Within r2SCAN, the (001) face of AlBiTe₃ in No. 11 (21.4-Å-thick slab) is found to have an electron affinity χ of 4.0 eV. Within HSE06+D3(BJ), a freestanding sheet of HgO₃V in No. 2 (1 monolayer) is found to have an electron affinity χ of 4.9 eV. Within r2SCAN, the (100) face of MgSSe₂Zn₂ in No. 119 (9.9-Å-thick slab) is found to have an electron affinity χ of 3.5 eV. Within r2SCAN+rVV10, the (010) surface of LiPoO2Br in P21/m (6.1 Å film) is found to have an electron affinity χ of 3.1 eV. Within r2SCAN+rVV10, a sheet of Te2O3F2 in P-1 (1 layer) is found to have an electron affinity χ of 3.5 eV. Within SCAN+rVV10, the (100) face of CaF₃Rb in No. 127 (12.5-Å-thick slab) is found to have an electron affinity χ of 1.3 eV. Within r2SCAN, the (100) face of Cl₂Cs₂F₄Rh in No. 139 (10.4-Å-thick slab) is found to have an electron affinity χ of 6.3 eV. The (100) face of AgBaFS in No. 129 (12.6-Å-thick slab) was studied in HISS, where its electron affinity χ equals 2.0 eV. The (010) face of Pb₂SeTe in No. 12 (4.4-Å-thick slab) was studied in BEEF-vdW, where its electron affinity χ equals 3.7 eV. Within r2SCAN, the (100) face of GeS₂ in No. 43 (11.9-Å-thick slab) (remark: doubtful: the cells may differ in a second way, such as a distortion that only some of them made, so their differences needn't come from the stated change) is found to have an electron affinity χ of 4.4 eV. Within r2SCAN, the (001) face of Ba₂HfO₄ in No. 139 (13.3-Å-thick slab) (remark: doubtful: the cell, or its vacuum, may be too small for this result) is found to have an electron affinity χ of 0.6 eV. The (100) surface of BaCoTe2O8 in C2/m (8.4 Å film) was studied in HSE06, where its electron affinity χ equals 4.7 eV. Within r2SCAN+D3(BJ), the (010) face of O₃SrZr in No. 15 (10.0-Å-thick slab) is found to have an electron affinity χ of 1.3 eV. Within HSE06, the (110) face of Li₃O₄Sb in No. 13 (7.6-Å-thick slab) is found to have an electron affinity χ of 2.4 eV. The (100) face of HgMgSe₂ in No. 33 (3.7-Å-thick slab) was studied in PBEsol, where its electron affinity χ equals 3.9 eV. Within N12, the (010) face of NbO₅V in No. 11 (5.5-Å-thick slab) is found to have an electron affinity χ of 5.0 eV.